crystal  space group  case  functional  remark  result
CaCoNiGe2  I-4m2  (100) surface, 5.9 Å film  optB88-vdW  doubtful  work function 3.8 eV
palladium silicide  No. 157  Sb substituting for Pd (4-fold site), 1 out of 18  r2SCAN meta-GGA  -  ΔE_sub 3.9 eV
K2PbSeTe  P21/m  (010) surface, 11.3 Å film  HSE06 hybrid DFT  -  calculated direct gap E_g,dir 1.943 eV
Sc4Cu3Ag3  Amm2  -  DFT-LDA  -  mean atomic volume 16 Å³/atom
Ti3IrCo2  No. 123  -  DFT (PBEsol)  -  a-axis lattice constant 2.941 Å; cell length c 9.256 Å; ρ_calc 9.411 g/cc; mean NN distance 2.564 Å; shortest interatomic distance 2.538 Å
CaLa2Ir(11-20)  No. 166  film 6.2 angstroms in thickness  DFT (PBEsol)  -  γ_surf 0.9 J m⁻²
La2ZnGe  No. 225  K substituting for La, 1 out of 16  HSE06 hybrid DFT  -  ΔE_sub 1.6 eV
SrNbO3  No. 167  -  BEEF-vdW  doubtful: it includes the strain energy of another functional's geometry  ΔH_f -2.9 eV atom⁻¹
FeAuZn  No. 129  Ni substituting for Fe, 1 out of 8  HISS  -  near-Fermi-level density of states (DOS, window half-width ≈ 0.4 eV) 0.270 states/eV per atom; spin polarization near the Fermi level -21.09 %; total spin moment per cell 20.86 Bohr magnetons; largest local magnetic moment (spin contribution) 3.240 Bohr magnetons
ZrPt2S2Se4  No. 8  two-dimensional crystal, 4-layer stack  rVV10  doubtful  ionisation energy 5.7 eV
L10 VIr  No. 123  Zn substituting for vanadium, 1 out of 16  HSE06 hybrid DFT  -  ΔE_sub 0.6 eV
ZrSn2S6  No. 162  two-dimensional crystal, 1 ML  mTASK  -  electron affinity χ 5.3 eV
NbVN2(1 0 0)  No. 44  film 8.5 angstroms in thickness  DFT (PBEsol)  doubtful  largest local magnetic moment (spin contribution) 1.101 Bohr magnetons
1T-vanadium diselenide  -  N substituting for Se, 1 out of 18  PBEsol+DMFT  -  long-time d-shell moment in the paramagnet (maximum over sites) 0.859 Bohr magnetons; max. d-shell μ_inst 1.990 Bohr magnetons
TiMo2Al  No. 216  -  EAM (force field)  without LO-TO splitting  maximum zone-center phonon frequency (no LO-TO splitting) 272 cm^-1
MgZnGeO4  No. 74  -  DFT (PBEsol)  -  shear sound speed (polycrystalline) 4.000 km/s; Debye temperature from elastic constants 612.5 K
V2Sn2S5Se3  No. 6  -  HSE12s  -  largest local magnetic moment (spin contribution) 1.774 Bohr magnetons
Mg2Zn3Al2(1 1 0)  No. 12  film 11.1 angstroms in thickness  r2SCAN meta-GGA  -  γ_surf 0.9 J m⁻²
BaAgBiS3  No. 11  -  r2SCAN meta-GGA  -  mean atomic volume 26 Å³/atom
Hf5TiRh4  No. 123  -  PET-OMat-S (machine-learned potential)  -  lowest optical phonon frequency at Γ (imaginary shown as negative) 40.61 cm^-1
cadmium metagermanate perovskite(1 0 0)  No. 62  film 10.6 angstroms in thickness  HSE06 hybrid DFT  -  ionisation energy 6.8 eV
K2TlBr3(1 0 0)  No. 71  film 9.3 angstroms in thickness  r2SCAN meta-GGA  -  ionisation energy 5.3 eV
manganese pyroarsenate(1 1 0)  No. 12  film 5.2 angstroms in thickness  DFT-LDA  not the ground state  γ_surf 0.8 J m⁻²
Ca4GeTe3S2  P1  -  DFT (PBEsol)  doubtful  electron effective mass m* 0.43 m0
SrCu2Sn  No. 166  -  PET-MAD-S 1.6 (machine-learned potential)  -  arithmetic mean of the Voigt and Reuss shear moduli 26.61 GPa; E_VRH 69.08 GPa; C11 129.3 GPa; C12 57.47 GPa; C13 21.23 GPa; C33 81.38 GPa
TiMoPd6  No. 25  -  r2SCAN meta-GGA  -  near-Fermi-level density of states (DOS, window half-width ≈ 0.4 eV) 0.638 states/eV per atom
Pd2Cu  No. 139  Zn substituting for Cu, 1 out of 9  HISS  doubtful  near-Fermi-level density of states (DOS, window half-width ≈ 0.4 eV) 0.401 states/eV per atom
CaPdIn2  -  thin (001)-oriented layer, slab thickness of about 8 Å  r2SCAN meta-GGA  -  work function 3.9 eV
Mg4Pb4S7Se  C2/m  neutral Pb vacancy (site 2 of 2), 32-atom cell, from the pure elements  SCAN  doubtful: it includes the strain energy of another functional's geometry  defect formation energy 2.2 eV
Al2Ge2O7  P21/c  (010) surface, 14.4 Å film  TASK  -  calculated direct gap E_g,dir 5.143 eV
YScMn2CSi2  No. 8  -  r2SCAN meta-GGA  -  shortest interatomic distance 1.827 Å
Sr6IrRhC6P4N2  Pm  -  N12  -  mean atomic volume 21 Å³/atom